Simulation summary

| crystal | space group | functional | computed bandgap [eV] |
|---|---|---|---|
| half-Heusler TiPtGe | F-43m | evGW0@r2SCAN | 1.42 |